Calculated properties

NF3 (I-43m) was studied in BSE on r2SCAN, where its linear dichroism of the F K edge equals 0.00 Mb and its depth of the F K edge's first peak under the conduction band by the Bethe-Salpeter equation equals 9.1 eV.